Simulation summary

formula  symmetry  case  theory  mean distance to the closest neighbouring atom [angstrom]  vertical distance between the film's topmost and bottommost nuclei [angstrom]  smallest interatomic separation [angstrom]
Li2PbGeS4  I-42m  (100) surface, 9.7 Å film  r2SCAN  2.365  9.272  2.190